DFT results

- a-GaZnO (Ga:Zn = 5:1), O atom (neighbours Ga at 1.84 Å (which has 4 O), Ga at 1.87 Å (4 O), Ga at 1.97 Å (5 O); 3.14 Å from the defect) at an O vacancy (charge +2; the missing O was bonded to 3 Ga; nearest metals Ga at 1.5 Å, Ga at 2.0 Å, Ga at 2.8 Å, Ga at 3.0 Å and Ga at 3.4 Å), 1 eV broadening, energy scale calibrated to ZnO's measured peak: LAK with a full core hole on r2SCAN geometries (remark: such values missed their lab check; a learned potential made the glass) onset of the O K-edge absorption (where the cross-section reaches 0.25 Mb) 532.90 eV, centroid of the O K-edge absorption (over 528 to 548 eV) 538.80 eV, peak energy of the O K-edge absorption (1st of 3 peaks) 534.5 eV, peak energy of the O K-edge absorption (2nd of 3 peaks) 536.3 eV, peak energy of the O K-edge absorption (3rd of 3 peaks) 537.8 eV
- a-InZnO (In:Zn = 1:1), O atom (neighbours Zn at 1.94 Å (which has 4 O), Zn at 1.98 Å (5 O), In at 2.11 Å (5 O), In at 2.21 Å (6 O)), defect-free, quenched sample 6, 1 eV broadening, energy scale calibrated to ZnO's measured peak: LAK with a full core hole on r2SCAN geometries (remark: such values missed their lab check; a learned potential made the glass) onset of the O K-edge absorption (where the cross-section reaches 0.25 Mb) 532.16 eV, centroid of the O K-edge absorption (over 528 to 548 eV) 538.54 eV, peak energy of the O K-edge absorption (1st of 3 peaks) 534.1 eV, peak energy of the O K-edge absorption (2nd of 3 peaks) 537.1 eV, peak energy of the O K-edge absorption (3rd of 3 peaks) 544.7 eV
- a-InZnO (In:Zn = 5:1), O atom (neighbours In at 2.14 Å (which has 6 O), In at 2.15 Å (5 O), In at 2.15 Å (6 O), In at 2.17 Å (6 O)), defect-free, quenched sample 7, rearranged to a lower form, 1 eV broadening, energy scale calibrated to ZnO's measured peak: r2SCAN with a full core hole (remark: such values missed their lab check; a learned potential made the glass) onset of the O K-edge absorption (where the cross-section reaches 0.25 Mb) 531.86 eV, centroid of the O K-edge absorption (over 528 to 548 eV) 538.64 eV, peak energy of the O K-edge absorption (1st of 4 peaks) 533.4 eV, peak energy of the O K-edge absorption (2nd of 4 peaks) 535.9 eV, peak energy of the O K-edge absorption (3rd of 4 peaks) 538.8 eV, peak energy of the O K-edge absorption (4th of 4 peaks) 543.9 eV
- a-InGaO (In:Ga = 3:1), O atom (neighbours In at 2.11 Å (which has 5 O), In at 2.14 Å (5 O), In at 2.25 Å (5 O), In at 2.55 Å (5 O); 2.35 Å from the defect) at an O vacancy (charge +2; the missing O was bonded to 3 In; nearest metals In at 2.2 Å, In at 2.3 Å, In at 2.4 Å, Ga at 3.6 Å and Ga at 3.8 Å), 1 eV broadening, energy scale calibrated to ZnO's measured peak: r2SCAN with a full core hole (remark: such values missed their lab check; a learned potential made the glass; includes a lasting rearrangement of the glass) onset of the O K-edge absorption (where the cross-section reaches 0.25 Mb) 531.51 eV, centroid of the O K-edge absorption (over 528 to 548 eV) 537.92 eV, peak energy of the O K-edge absorption (1st of 2 peaks) 533.1 eV, peak energy of the O K-edge absorption (2nd of 2 peaks) 539.0 eV
- amorphous phase of In-Ga-Zn-O with 1:2:1 cation stoichiometry, O atom (neighbours Ga at 1.85 Å (which has 4 O), Ga at 1.95 Å (4 O), Ga at 1.97 Å (4 O); 2.09 Å from the defect) at an O vacancy (charge +2; the missing O was bonded to 2 Ga and 1 Zn; nearest metals Ga at 1.9 Å, Zn at 2.3 Å, Ga at 2.6 Å, Zn at 3.2 Å and Zn at 3.2 Å), 1 eV broadening, energy scale calibrated to ZnO's measured peak: LAK with a full core hole on r2SCAN geometries (remark: such values missed their lab check; a learned potential made the glass) onset of the O K-edge absorption (where the cross-section reaches 0.25 Mb) 531.82 eV, centroid of the O K-edge absorption (over 528 to 548 eV) 538.58 eV, peak energy of the O K-edge absorption (1st of 3 peaks) 534.2 eV, peak energy of the O K-edge absorption (2nd of 3 peaks) 537.2 eV, peak energy of the O K-edge absorption (3rd of 3 peaks) 541.1 eV
- amorphous phase of InGaZnO₄ (3 K/ps quench), O atom (neighbours Zn at 1.96 Å (which has 4 O), In at 2.10 Å (6 O), Zn at 2.14 Å (4 O), In at 2.20 Å (5 O)), defect-free, quenched sample 6, 1 eV broadening, energy scale calibrated to ZnO's measured peak: r2SCAN with half a core hole (remark: such values missed their lab check; a learned potential made the glass) onset of the O K-edge absorption (where the cross-section reaches 0.25 Mb) 531.77 eV, centroid of the O K-edge absorption (over 528 to 548 eV) 538.59 eV, peak energy of the O K-edge absorption (1st of 3 peaks) 533.5 eV, peak energy of the O K-edge absorption (2nd of 3 peaks) 537.8 eV, peak energy of the O K-edge absorption (3rd of 3 peaks) 544.2 eV
- a-InGaO (In:Ga = 2:1), O atom (neighbours Ga at 1.81 Å (which has 4 O), In at 2.05 Å (6 O), In at 2.08 Å (6 O); 3.52 Å from the defect) at an O vacancy (charge +2; the missing O was bonded to 2 In and 1 Ga; nearest metals Ga at 1.9 Å, In at 2.5 Å, In at 2.8 Å, In at 3.2 Å and In at 3.6 Å), 1 eV broadening, energy scale calibrated to ZnO's measured peak: r2SCAN with a full core hole (remark: such values missed their lab check; a learned potential made the glass; includes a lasting rearrangement of the glass) onset of the O K-edge absorption (where the cross-section reaches 0.25 Mb) 532.45 eV, centroid of the O K-edge absorption (over 528 to 548 eV) 538.96 eV, peak energy of the O K-edge absorption (1st of 2 peaks) 533.9 eV, peak energy of the O K-edge absorption (2nd of 2 peaks) 537.6 eV
- amorphous phase of In-Ga-Zn-O with 3:1:1 cation stoichiometry, O atom (neighbours Zn at 2.02 Å (which has 5 O), In at 2.18 Å (6 O), In at 2.25 Å (6 O), In at 2.25 Å (6 O)), defect-free, quenched sample 7, 1 eV broadening, energy scale calibrated to ZnO's measured peak: r2SCAN with half a core hole (remark: such values missed their lab check; a learned potential made the glass) onset of the O K-edge absorption (where the cross-section reaches 0.25 Mb) 531.78 eV, centroid of the O K-edge absorption (over 528 to 548 eV) 538.14 eV, peak energy of the O K-edge absorption (1st of 2 peaks) 533.6 eV, peak energy of the O K-edge absorption (2nd of 2 peaks) 539.0 eV
- a-GaZnO (Ga:Zn = 1:5), O atom (neighbours Ga at 1.87 Å (which has 5 O), Zn at 1.91 Å (4 O), Zn at 1.96 Å (4 O)), defect-free, quenched sample 1, 1 eV broadening, energy scale calibrated to ZnO's measured peak: r2SCAN with half a core hole (remark: such values missed their lab check; a learned potential made the glass) onset of the O K-edge absorption (where the cross-section reaches 0.25 Mb) 532.16 eV, centroid of the O K-edge absorption (over 528 to 548 eV) 538.88 eV, peak energy of the O K-edge absorption (1st of 2 peaks) 535.2 eV, peak energy of the O K-edge absorption (2nd of 2 peaks) 539.4 eV
- amorphous In-Ga oxide (In:Ga = 1:5), O atom (neighbours Ga at 1.83 Å (which has 5 O), Ga at 1.83 Å (5 O), Ga at 2.04 Å (5 O)), defect-free, quenched sample 3, 1 eV broadening, energy scale calibrated to ZnO's measured peak: r2SCAN with half a core hole (remark: such values missed their lab check; a learned potential made the glass) onset of the O K-edge absorption (where the cross-section reaches 0.25 Mb) 532.80 eV, centroid of the O K-edge absorption (over 528 to 548 eV) 539.41 eV, peak energy of the O K-edge absorption (1st of 3 peaks) 535.4 eV, peak energy of the O K-edge absorption (2nd of 3 peaks) 540.6 eV, peak energy of the O K-edge absorption (3rd of 3 peaks) 544.4 eV
- Ga₂O₃ with an amorphous structure, O atom (neighbours Ga at 1.84 Å (which has 4 O), Ga at 1.87 Å (4 O), Ga at 1.94 Å (4 O)), defect-free, quenched sample 7, 1 eV broadening, energy scale calibrated to ZnO's measured peak: LAK with a full core hole on r2SCAN geometries (remark: such values missed their lab check; a learned potential made the glass) onset of the O K-edge absorption (where the cross-section reaches 0.25 Mb) 533.20 eV, centroid of the O K-edge absorption (over 528 to 548 eV) 538.86 eV, peak energy of the O K-edge absorption (1st of 2 peaks) 534.7 eV, peak energy of the O K-edge absorption (2nd of 2 peaks) 544.4 eV
- a-GaZnO (Ga:Zn = 1:1), O atom (of a hydroxyl; neighbours Ga at 1.85 Å (which has 4 O), Ga at 1.88 Å (4 O); H at 1.028 Å; 1.03 Å from the defect) at interstitial H (charge +1; as a hydroxyl; nearest metals Ga at 2.4 Å, Ga at 2.5 Å, Ga at 2.5 Å, Zn at 2.6 Å and Zn at 2.7 Å), 1 eV broadening, energy scale calibrated to ZnO's measured peak: r2SCAN with a full core hole (remark: such values missed their lab check; a learned potential made the glass) onset of the O K-edge absorption (where the cross-section reaches 0.25 Mb) 534.23 eV, centroid of the O K-edge absorption (over 528 to 548 eV) 539.75 eV, peak energy of the O K-edge absorption (1st of 2 peaks) 535.7 eV, peak energy of the O K-edge absorption (2nd of 2 peaks) 540.0 eV